{"compound": "amorphous Si3N4 with 4.3 NH2 and 4.3 NH per 100 Å² of surface", "system": "reaction Mo(CO)6 → MoC6O6(NH2)* (in which the surface's Si-N bond parts, with what it took from the surface in brackets) at a full inhibitor layer of butanoic acid (bound by nPrCOOH + NH2* → C4H7O2* + NH3; 4.3 per nm²), 1.16 nm² cell, gas at 10 Pa", "method": "transition-state theory on optB88-vdW//r2SCAN+rVV10", "remark": "not checked against measurements; an unconfirmed saddle; its edge-sharing tetrahedra may be unusually reactive; one patch of a glass that a learned potential made; the product can fall back, so it assumes a further step that takes 1 s; the slab has a lower form; with estimated vibrations", "log10(r_net / s⁻¹) per site at 150 °C, competing reactions neglected": -22.2, "log10(r_net / s⁻¹) per site at 250 °C, competing reactions neglected": -19.2, "log10(r_net / s⁻¹) per site at 350 °C, competing reactions neglected": -18.2}
{"compound": "the gas-phase dissociation InCl2(dmp)⁻ → InCl(dmp) + Cl⁻", "system": "dmp: 3-dimethylaminopropyl", "method": "ωB97M-V//ωB97X-D3(BJ)", "remark": "not checked against measurements", "D(0 K) [eV]": 1.33}
{"compound": "W(CO)6 adsorbed on Si0.5Ge0.5(100)-(2×1), with one H on each dimer atom", "system": "coverage 0.82 per nm², intact", "method": "r2SCAN+rVV10", "remark": "not checked against measurements; one random arrangement of the alloy", "adsorption energy, defined as E(adsorbate/surface) − E(surface) − E(free adsorbate) [eV]": -0.44}
{"compound": "the gas-phase reaction Si(CH3)3(OCH3) + Si(NH2)(OSiH3)3 → Si(CH3)3(NHSi(OSiH3)3) + CH3OH", "system": "second reactant: a molecular model of an amino group on oxide; surface modeled: silicon oxynitride", "method": "ωB97M-V//ωB97X-D3(BJ)", "remark": "not checked against measurements", "molar reaction enthalpy ΔrH at T = 298 K [kJ/mol]": 29.0, "Gibbs free energy of reaction at 100 °C and 1 bar [kJ/mol]": 41.9, "Gibbs free energy of reaction at 200 °C and 1 bar [kJ/mol]": 45.8, "Gibbs free energy of reaction at 300 °C and 1 bar [kJ/mol]": 49.7, "Gibbs free energy of reaction at 400 °C and 1 bar [kJ/mol]": 53.8}
{"compound": "bare anatase TiO2(001)", "system": "etch step CH3Cl(g) → CH3 (on 1 O) + Cl (on 1 Ti) (CH3Cl breaking its C-Cl bond), 1.28 nm² cell", "method": "transition-state theory on HSE06-D3(BJ)//r2SCAN+rVV10", "remark": "not checked against measurements", "log10 r (r in s⁻¹ per free site) from the gas phase at 1 Torr, 25 °C": -3.4, "log10 r (r in s⁻¹ per free site) from the gas phase at 1 Torr, 250 °C": -1.2, "log10 r (r in s⁻¹ per free site) from the gas phase at 1 Torr, 600 °C": 0.1, "log10 of the first-order rate constant in s⁻¹ for reaction of the adsorbed reactant at 25 °C": -2.4, "log10 of the first-order rate constant in s⁻¹ for reaction of the adsorbed reactant at 250 °C": 3.8, "log10 of the first-order rate constant in s⁻¹ for reaction of the adsorbed reactant at 600 °C": 7.1}
{"compound": "gas-phase reaction Sn(tBu)4 → Sn(tBu)3 + tBu", "method": "a collision-limit estimate on ωB97M(2)//PBE0-D3(BJ)", "remark": "not checked against measurements", "upper-bound log10 k(p→∞) at 200 °C, with k in s⁻¹": -5.6, "upper-bound log10 k(p→∞) at 300 °C, with k in s⁻¹": -0.9, "upper-bound log10 k(p→∞) at 400 °C, with k in s⁻¹": 2.4}
{"compound": "h-BN", "space_group": "P63/mmc", "system": "Al on B's site", "method": "r2SCAN+rVV10 with HSE06 band edges", "remark": "a further charge may be stable", "maximum stable charge state [e]": 1, "lowest stable charge state [e]": -2}
{"compound": "S at the Σ17 (410)[001] symmetric tilt grain boundary in fcc Cu", "system": "1.26 solute atoms per nm²", "method": "DFT (r2SCAN)", "remark": "this method missed its lab check", "most negative segregation energy among the sites, from the most stable site in bulk Cu (negative = attractive) [eV]": -1.04}